Calculated properties

| Compound | Symmetry | System | Theory | Remark | Result |
|---|---|---|---|---|---|
| hydroxylated α-Al<sub>2</sub>O<sub>3</sub>(0001) surface with 15.3 nm⁻² of bridging OH | - | reaction O-H* + (O)2Zr(NMe2)2* → (O)3Zr(NMe2)* + HNMe2 (later ligand exchange; following O-H* + Zr(NMe2)4 → O-Zr(NMe2)3* + HNMe2 and then O-H* + O-Zr(NMe2)3* → (O)2Zr(NMe2)2* + HNMe2; the grafted Zr is bonded to two O and one OH of the surface), computational cell spanning 1.37 nm^2 | HSE06-D3(BJ)//r2SCAN+rVV10 | r2SCAN+rVV10 missed its lab check on barriers | activation energy 0.08 eV; transition-state energy relative to the adsorbed products 0.99 eV; overall barrier for reaction and desorption, taken as the largest uphill energy difference from any earlier to any later state 0.97 eV |
| reaction Co(CO)4(g) + SiHCl3(g) + H2(g) → CoSi(s) + 4 CO(g) + 3 HCl(g) | - | - | ωB97M-V with measured sublimation enthalpies and rev-vdW-DF2's formation energy of the solid | this method missed its lab check | enthalpy change of the reaction at 298 K 1.11 eV |
| reaction 2 Ti(C6H6)2(g) + 1/2 Si2Cl6(g) → TiSi(s) + TiCl3(g) + 2 C6H6(g) + 6 C2H2(g) | - | - | r2SCAN+rVV10//rev-vdW-DF2 | this method missed its lab check, putting depositions too far uphill | reaction energy from total electronic energies 12.96 eV; ΔG at 200 °C with each gas at 1 bar 7.10 eV; ΔG at 300 °C with each gas at 1 bar 6.00 eV; ΔG at 400 °C with each gas at 1 bar 4.89 eV |
| silanol-terminated SiO<sub>2</sub> (α-cristobalite, (101) face) with 4.9 single ≡Si–OH sites per nm² | - | C atom (in C5H5Mn; bonded to H, 2 C and Mn; one of 5 alike) of the adsorbed product of the step O-H* + MnCp2 → O-Mn(C5H5)* + CpH, adsorbate coverage of 0.61 per nm² | HSE06 ΔSCF on r2SCAN+rVV10 geometries | not checked against measurements; the product may have lower forms | C 1s XPS peak shift in binding energy, referenced to C with 4 bonded H neighbours in CH<sub>4</sub> vapour -1.08 eV |
| aqueous In(OH)<sub>2</sub>(H<sub>2</sub>O)-AsH<sub>2</sub> + HF reaction (In–As cleavage, InAs cluster model) | - | 6 additional explicit H₂O, etchant at 1 mol L⁻¹, path starting with binding of the new group at the metal center | ωB97M-V/SMD//B3LYP-D4 | this method missed its lab check; the metal has fewer neighbors than in many solids, so may react far more easily than its film; the metal may hold too few waters; ωB97M-V's barriers on metals are below measured ones | Gibbs energy of activation at 25 °C taken as the largest increase from the reactants or any preceding minimum on or off the reaction path 92.3 kJ mol⁻¹; lg(k/s⁻¹) per bond from Eyring theory at 25 °C and c(etchant) = 1 mol/L -3.4 |
| A-La<sub>2</sub>O<sub>3</sub> | - | O self-interstitial neighboring a Zr-for-La substitution, charge-state-specific ground-state geometry | r2SCAN meta-GGA | the supercell may bias an open shell's anisotropy; not checked against measurements | dE_f/dε_∥ ((001) biaxial strain, tension positive, charge state +2, E<sub>F</sub> = E<sub>VBM</sub>) 95 meV/%; dE_f/dε for uniaxial stress ∥ [100] (ε > 0 in tension, q = +2, E<sub>F</sub> = E<sub>VBM</sub>, min. over orientations) -33 meV/%; formation energy change per unit tensile strain under [100] uniaxial stress, highest value over orientations, q = +2, E<sub>F</sub> at the valence band maximum 70 meV/% |
| a-In–Ga–Zn–O with cation ratio In:Ga:Zn = 1:3:2 | - | O atom (of a hydroxyl; neighbours Zn at 2.03 Å (which has 4 O), In at 2.22 Å (5 O), Ga at 2.27 Å (5 O); H at 0.975 Å; 0.98 Å from the defect) at interstitial H (charge +1; as a hydroxyl; nearest metals Zn at 2.2 Å, Zn at 2.4 Å, In at 2.6 Å, Zn at 2.6 Å and Ga at 2.9 Å), broadening of 1 eV, energy axis shifted so the ZnO peak matches experiment | r2SCAN with half a core hole | not checked against measurements; a learned potential made the glass | O K-edge absorption intensity at the top of peak 1 of 3 (as a cross section) 0.82 Mb; oxygen K-edge photoabsorption cross section at peak 2 of 3 1.47 Mb; oxygen K-edge X-ray absorption cross section at peak 3 of 3 0.51 Mb |
| amorphous In-Zn-O with In:Zn = 2:1 | - | O atom (bonded to 3 In and 1 Zn; 3.74 Å from the defect) at an O vacancy (charge 0; the missing O was bonded to 4 In; nearest metals In at 1.7 Å, In at 2.4 Å, In at 2.5 Å, In at 2.8 Å and Zn at 3.7 Å) | HSE06 on r2SCAN geometries | such values missed their lab check; a learned potential made the glass; includes a lasting rearrangement of the glass | ¹⁷O quadrupole coupling constant (C_Q) -1.95 MHz |
| RuCl(CO) on Al/Ru-terminated RuAl(110) | - | - | rev-vdW-DF2 | - | shortest Ru–Al bond length between adsorbate and surface 2.44 angstrom; minimum Ru-Ru bond length between adsorbate and surface 2.68 angstrom; shortest C–Ru bond length between adsorbate and surface 2.02 angstrom; shortest C–Al bond length between adsorbate and surface 2.37 angstrom; shortest O–Ru bond length between adsorbate and surface 2.24 angstrom; shortest Cl–Ru bond length between adsorbate and surface 2.44 angstrom |
| heavily doped Ge (Fd-3m) with Cd substituting for 1.56% of the host atoms (6.8×10²⁰ cm⁻³) | - | periodic dopants in charge state q = 0, undoped lattice parameters from r2SCAN, w/o SOC, CB edge taken as E<sub>c</sub>(L) | TASK on r2SCAN geometries | not checked against measurements | E<sub>V</sub>(doped) − E<sub>V</sub>(undoped) with the host cores aligned 0.304 eV; unfolded spectral weight of the valence band maximum 80 %; atom-projected weight of Cd at the valence band edge E<sub>V</sub> 6.3 %; conduction-band shift ΔE<sub>c</sub> relative to the undoped crystal, aligned at the host cores 0.082 eV; band-unfolding weight of the CBM state 93 %; CBM weight on Cd 0.4 % |
| clean (110) surface of GaAs | - | C atom (bonded to 3 H and N; C-N 1.47 Å; one of 2 alike) of intact adsorbed Sn(NMe2)4, adsorbate coverage of 0.74 per nm² | r2SCAN on r2SCAN+rVV10 geometries | partly dissociated, with a bond stretched by over 18% | initial-state Bader charge of C (no core hole) 0.30 e; atoms-in-molecules (AIM) charge on C with the core vacancy present and its charge counted -0.80 e; change in adsorbate Bader electron population from the ground state to the core-hole state (overestimates electron transfer) 0.23; full span of initial-state C 1s XPS shifts within the set of like atoms (highest − lowest) 0.24 eV |
| amorphous In-Ga-O with In:Ga = 3:1 | - | In atom (bonded to 5 O; 2.63 Å from the defect) at an O vacancy with one H 3.6 Å away (charge -1; as H on metal; the missing O was bonded to 3 In and 1 Ga; the metals nearest to the vacant site are Ga at 1.3 Å, In at 1.7 Å, In at 2.6 Å, In at 2.6 Å and In at 3.7 Å) | r2SCAN meta-GGA | such values missed their lab check, which had only other elements; a learned potential made the glass; metals trap two of the electrons, and in HSE06 such forms are almost never as stable as charge +1 | ¹¹⁵In quadrupolar coupling constant C_Q -193 MHz; electric-field-gradient (EFG) asymmetry η 0.69 |
| ordered Hf<sub>0.5</sub>Zr<sub>0.5</sub>O<sub>2</sub> | Pc | W-for-Hf substitution neighboring a La-for-Zr substitution, ordered alloy, ground-state structure in each charge state | HSE06 hybrid DFT | the supercell may bias an open shell's anisotropy; not checked against measurements | thermodynamic transition level ε(+1/0) relative to the valence band maximum at a hydrostatic volumetric strain of -1.5% 3.191 eV; thermodynamic transition level ε(+1/0) relative to the valence band maximum at a hydrostatic volumetric strain of +1.5% 3.227 eV; (+1/0) charge transition level above the VBM at -2% biaxial strain in the (001) plane 3.166 eV; (+1/0) charge transition level above the VBM at +2% biaxial strain in the (001) plane 3.330 eV; Fermi level above E<sub>V</sub> at which the stable charge state changes between +1 and 0, at -1% strain under uniaxial stress along [100] 3.146 eV; Fermi level above E<sub>V</sub> at which the stable charge state changes between +1 and 0, at +1% strain under uniaxial stress along [100] 3.258 eV |
| Si(100)-(2×1), with one OH and one H on each dimer, and every OH on the same side of the row | - | O atom (in COS; bonded to C, and to Si of the surface) of reacted COS (inserted into a surface Si-Si bond), coverage 0.85 per nm² | HSE06 ΔSCF on r2SCAN+rVV10 geometries | its lab check passed, but had no case like this; the surface is metastable, as it has a lower form; other products may be lower | E<sub>B</sub>(O 1s) (adsorbate-free surface E<sub>vac</sub> = 0, calibrated to one experimental line) 536.74 eV |
| argutite (GeO<sub>2</sub>) | - | Hg-for-Ge substitution, spin-polarized, total moment 1 μB at charge state -1 and 0 μB at charge state -2 | HISS | such barriers missed their lab check, and real ones can be far lower | classical electron-capture energy barrier from the crossing of the configuration-coordinate curves, initial charge -1 0.22 eV; Marcus barrier for electron capture in charge state -1 0.27 eV; classical activation energy for hole capture at charge -2, from the CC diagram 1.08 eV; nonradiative hole capture barrier in the Marcus approximation, charge state -2 before capture 0.79 eV |
| an adlayer of atomic Al on Al-terminated D023-ZrAl3(110) | - | 1.47 nm² cell | rev-vdW-DF2 | lies above a mixture of thinner and denser layers in rev-vdW-DF2 | work function at an adsorbate density of 4.1 nm⁻² 4.36 eV; mean atoms-in-molecules (Bader) net charge per adsorbate at 4.1 per square nanometre -0.01 e; work function at an adsorbate density of 6.1 nm⁻² 4.32 eV; work function at an adsorbate density of 8.2 nm⁻² 4.12 eV; mean atoms-in-molecules (Bader) net charge per adsorbate at 8.2 per square nanometre 0.03 e; work function at an adsorbate density of 10.2 nm⁻² 4.34 eV |